Computed values

Compound  Space group  System  Theory  Remark  Result
gas-phase protolysis Ni(CH2CHCH2)Cp + N2H4 → Ni(CH2CHCH2)(NH2NH) + CpH  -  -  ωB97X-D3(BJ)  -  Ni-N distance (new bond in the first product) 1.85 Å; Ni-N Mayer bond order (new bond in the first product) 1.30; Hirshfeld charge on the Ni in the first product 0.09 e; H-C distance (new bond in the second product) 1.11 Å; H-C Mayer bond order (new bond in the second product) 0.92
substrate-free Hf0.5Zr0.5O2 film 12 cation layers thick, cut parallel to the (010) plane of the monoclinic P21/c crystal  -  layered order with Hf and Zr each on every other plane, no surface passivation  r2SCAN+rVV10  not checked against measurements; the k-mesh can miss a band edge  electron affinity (from the bulk band edge, face with the higher vacuum level) 3.91 eV; electron affinity (from the bulk band edge, face with the lower vacuum level) 3.83 eV
an isolated pair of neutral Se and Nb atoms  -  lowest electronic state found, relative to the separate atoms  scalar-relativistic LDA  not checked against measurements  interaction energy (0.3 Å apart) 8781.7 eV; interaction energy (0.35 Å apart) 5886.2 eV; interaction energy (0.4 Å apart) 4079.2 eV; interaction energy (0.45 Å apart) 2949.1 eV; interaction energy (0.5 Å apart) 2163.3 eV; interaction energy (0.6 Å apart) 1143.4 eV
wurtzite beryllium monoxide  P63mc, No. 186  Li in an interstitial position, q = +1, n_def = 1 × 10²⁰ cm⁻³, no scattering by free carriers  r2SCAN + T-matrix and Boltzmann transport  this method missed its lab check on dopants that give free carriers; the defect's scattering is probably a little low  mean phonon-defect scattering rate from the force-constant change alone (3 THz) 0.078 ns⁻¹; mean phonon-defect scattering rate from the force-constant change alone (4 THz) 0.27 ns⁻¹; mean phonon-defect scattering rate from the force-constant change alone (6 THz) 1.5 ns⁻¹; mean phonon-defect scattering rate from the force-constant change alone (8 THz) 5.1 ns⁻¹; mean phonon-defect scattering rate from the force-constant change alone (12 THz) 54 ns⁻¹; mean phonon-defect scattering rate from the force-constant change alone (16 THz) 88 ns⁻¹
gas-phase dissociative ionization e⁻ + nBuOH → nPr + CH2OH⁺ + 2 e⁻  -  parent molecule: 1-butanol  PBE0-D3(BJ)//ωB97X-D3(BJ)  -  thermochemical threshold energy at 0 K 11.13 eV
SiHI3 adsorbed on the Si-terminated TiSi(210) surface (b < c < a)  -  -  r2SCAN+rVV10//rev-vdW-DF2  the same calculation in rev-vdW-DF2 missed its lab check; an adsorbate has partly split; some starts fell apart, so it may be short-lived  adsorption energy (negative if bound) -2.09 eV; formation energy (against HI(g), SiH4(g) and H2(g)) -4.19 eV
amorphous Si3N4 with 4.3 NH2 and 4.3 NH per nm²  -  surface N atom (bonded to 2 Si, and to C of the adsorbate; 2.5 Å below the adsorbate-free surface's top heavy atom) beside reacted C2H4 (inserted into a surface Si-N bond), coverage 0.86 per nm²  r2SCAN on r2SCAN+rVV10 geometries  one small patch, and a learned potential made the glass; the surface is metastable, as it has a lower form; other products may be lower  Bader charge of N (ground state) -1.91 e; Bader charge of N (with the core hole, counting its charge) -1.52 e
trigonal tungsten hemicarbide (W2C)  P-31m, No. 162  V_C–H complex, most stable of the nonequivalent C vacancy sites  r2SCAN+rVV10 on rescaled r2SCAN geometries  not checked against measurements  log10 of the vacancies per host atom needed to trap half of the H (100 °C) -6.7; log10 of the vacancies per host atom needed to trap half of the H (400 °C) -3.7; log10 of the vacancies per host atom needed to trap half of the H (800 °C) -2.3